Al1 Ga1 La1 Y1 (F4̄3m) by HSE12 -> calculated band gap E_g 0.00 eV
Ba1 O3 Ta1 (Pm3̄m), lattice parameters set to BaScO₃ values by HSE06 -> calculated band gap E_g 0.00 eV
Ni3Ag (C2/m) by HSEsol -> calculated band gap E_g 0.00 eV
Cl5 Cu1 F1 Li1 Sr1 (P1) by HSE06 -> calculated band gap E_g 1.38 eV
Ba1 Ca1 Se4 Sr2 (P2/m), lattice parameters set to BaSr₂CaTe₄ values by DD-r2SCANH -> calculated band gap E_g 3.77 eV
Al6 Cu1 Ti1 (P4/mmm) by rSCAN -> calculated band gap E_g 0.00 eV
Al2 O5 Zr1 (Cmcm), -1% isotropic strain within the (001) plane by r²SCAN -> calculated band gap E_g 5.36 eV
Al4 Ga3 In1 P8 (R3m) by TASK -> calculated band gap E_g 2.04 eV